DFT results

hybrid DFT (HSE06) gives K<sub>2</sub>ZrTe<sub>3</sub> (space group P2<sub>1</sub>/c) a theoretical band gap of 0.80 eV.

DFT (r2SCAN) gives B20 NiSi (space group P213) a formation energy of -0.36 eV/atom. Experimentally, NiSi (Pnma) has a formation enthalpy of -89.6 kJ/mol (298 K).

DFT (r2SCAN) predicts that a neutral vacancy on the Bi sublattice (V<sub>Bi</sub>) in CaBi<sub>4</sub>O<sub>9</sub> (space group P2/c) (Bi-rich) has a formation energy of 5.90 eV.

hybrid DFT (HSE06) gives Sm3BiO6 (space group Ia-3) (remark: 4f levels left out) a theoretical least direct gap of 3.52 eV.

DFT (r2SCAN) predicts that the (001) surface of La2Ni5B4 (space group C2/m) (no spin) has a work function of 2.55 eV.

the study of doping limits (r²SCAN, against HSE06's band edges) gives Ag<sub>2</sub>GeSeS<sub>2</sub> (space group Cmc2<sub>1</sub>) a n-type doping limit below the conduction-band bottom of 0.08 eV and a p-type doping limit above the valence-band top of 0.00 eV.

RPBE gives the (10-10) AlTi<sub>2</sub>V<sub>2</sub>N<sub>3</sub> surface (space group P6<sub>3</sub>/mmc) an adsorption energy of O by RPBE of -1.616 eV.

DFT (r2SCAN) gives YPdPb (space group F-43m) a formation energy of -0.79 eV/atom.

r²SCAN+rVV10 gives Hg<sub>4</sub>SiSe<sub>6</sub> (space group Cc) a magnetic moment of 0.00 μB/atom.

r²SCAN+rVV10 gives CaNi<sub>3</sub>Al<sub>2</sub> (space group P6/mmm) a shear modulus of 68 GPa and a Young's modulus of 171 GPa.

DFT (r2SCAN) gives MnZr7O16 (space group P1) a formation energy of -3.48 eV/atom.

r²SCAN+rVV10 gives the (001) Sr<sub>2</sub>WO<sub>5</sub> surface (space group Pnma) (atoms: as cut) a semilocal ionisation energy of 3.45 eV and a semilocal electron affinity of 0.11 eV.

r²SCAN+U gives the (001) HfV<sub>2</sub>O<sub>6</sub> surface (space group C2/m) an adsorption energy of H2O on a metal or metalloid ion of -0.70 eV, an adsorption energy of NH3 on a metal or metalloid ion of -1.07 eV and an adsorption energy of H2O on a metal or metalloid ion less that of NH3 of 0.37 eV.

r²SCAN+rVV10 gives the (311) surface of zinc-blende InAs (space group F-43m) a surface energy of 0.85 J/m2. Experiment gives InAs (F-43m) a surface energy of 0.43 J/m² (single crystal, (110) face, indentation).

the study of a defect in HSE06 (with r²SCAN+rVV10's lattice and size correction) predicts that Sb on Mg's site in MgBeTe2 (space group I-42d) has a defect's donor level by HSE06, below the conduction-band bottom of 1.33 eV, a defect's acceptor level by HSE06, above the valence-band top of 1.85 eV and a defect's deepest level by HSE06, from the nearer band edge of 1.33 eV.

r²SCAN+rVV10 gives GeS<sub>2</sub> (space group C2/c) a formation energy of -0.35 eV/atom. When GeS2 (phase not stated) is measured, the formation enthalpy is -125.4 kJ/mol (298 K).

the Bethe-Salpeter equation (on r²SCAN's bands, from HSE06's gap) gives MgNb2O6 (space group Pbcn) (gap: HSE06) a photon energy of the first bright exciton (counted from HSE06's gap) of 4.28 eV.

the study of adsorption in HSE06+D4 (starting from r²SCAN's structures) predicts that the (0001) Ru<sub>3</sub>Os surface (space group P6<sub>3</sub>/mmc) has an adsorption energy of CO by HSE06+D4 of -2.38 eV.

QSGW predicts that α-GeTe (space group R3m) has a theoretical band gap of 0.74 eV. Measurements on GeTe (R3m) find an optical gap of 0.8 eV (crystalline, approximate absorption edge, probably Burstein-shifted above the true gap).

r²SCAN+U predicts that MgFeGaO4 (space group P4122) has a magnetic moment of 0.00 μB/atom.

r²SCAN+rVV10 gives the (11-2) KAg<sub>2</sub>Te<sub>2</sub> surface (space group P2<sub>1</sub>/m) a surface energy of 0.41 J/m2.

hybrid DFT (HSE06) predicts that TlSr8Al11O24Se2 (space group P-4) has a formation energy of -2.94 eV/atom.

DFT (r2SCAN) predicts that AgCuZrTe3 (space group C2/m) has a bulk modulus of 40 GPa.

DFT (r2SCAN) predicts that the (131) HfZr<sub>2</sub>C<sub>2</sub> surface (space group C2/m) has a work function of 3.45 eV.

hybrid DFT (HSE06) predicts that Sc3BO6 (space group Pnma) has a theoretical least direct gap of 6.30 eV.

DFT (r2SCAN) predicts that the (321) Ni<sub>3</sub>Al<sub>15</sub>Ge<sub>4</sub> surface (space group Im-3m) (NM calculation) has a work function of 4.41 eV.

DFT (r2SCAN) gives YZn<sub>12</sub> (space group I4/mmm) a theoretical band gap of 0.00 eV.

DFT (PBEsol) predicts that the V<sub>In</sub> (q = 0) defect in InAu<sub>2</sub>Ce (space group Fm-3m, no. 225) has a change of the net moment by a vacancy of -0.21 μB.

r²SCAN0 gives Sr<sub>23</sub>Ca<sub>8</sub>CuO<sub>32</sub> (space group Pmmm) a theoretical band gap of 4.09 eV.

r²SCAN+rVV10 predicts that ZnInAlS<sub>4</sub> (space group P2<sub>1</sub>/m) has a volume of 21.3 Å³/atom.

DD-RSH-CAM with spin-orbit coupling gives Sr<sub>3</sub>CaS<sub>4</sub> (space group Cmmm) a theoretical excess of the least direct gap over the band gap by DD-RSH-CAM of 0.00 eV.

PBEsol+U+V (U and V by linear response) predicts that TiV<sub>2</sub>O<sub>4</sub> (space group Fd-3m) (element: V) has a band gap by PBEsol+U+V of 3.66 eV.